Calculated properties

We ran HSE06 on r2SCAN geometries on a Ga atom (bonded to 4 O; 3.47 Å from the defect) at an O vacancy (charge 0; the missing O was bonded to 3 Ga; nearest metals Ga at 1.1 Å, Ga at 1.7 Å, Ga at 2.6 Å, Ga at 3.1 Å and Ga at 3.5 Å) in amorphous Ga2O3 (remark: such values missed their lab check; a learned potential made the glass) and found that its quadrupole coupling C_Q of ⁷¹Ga is 24.0 MHz.
When a Ga atom (bonded to 5 O; 3.51 Å from the defect) at an O vacancy holding two H (charge 0; as two H on metals; the missing O was bonded to 3 In and 1 Zn; nearest metals In at 2.1 Å, In at 2.3 Å, Zn at 2.3 Å, In at 2.4 Å and Zn at 2.9 Å) in amorphous InGaZnO4 is calculated with LAK on r2SCAN geometries (remark: such values missed their lab check; a learned potential made the glass; includes a lasting rearrangement of the glass), the quadrupole coupling C_Q of ⁷¹Ga is -19.3 MHz.